With spin-polarized r2SCAN+rVV10 on geometries relaxed without spin, we obtain for the RuAl(110)/w-AlN(0001)/RuAl(110) heterostructure under short-circuit boundary conditions (8 cation planes thick, CsCl-type RuAl strained to fit the film, abrupt single-domain model, polarized from bottom to top, with one N moved from the film's outermost layer into the electrode at the top interface, one per 83 Å², neutral cell) (remark: not checked against measurements; the electrode is strained by up to 6.2%; an electrode reconstructed) a total-energy change for uptake of that nitrogen atom by the electrode of 2.82 eV.